First-principles data

In the lab, Ag (Fm-3m) shows a vacancy formation energy of 1.1 eV (monovacancy). Calculations on a neutral Ag vacancy in Ag in Fm-3m (27-atom cell, from the pure elements) with EAM (force field) yield an E_f of 1.13 eV.

With PW91, we obtain for a (001) slab of FeSi-type OsSi in P213 (9.5 Å film) (remark: doubtful: it includes the strain energy of another functional's geometry) a surface energy of 2.59 J/m2.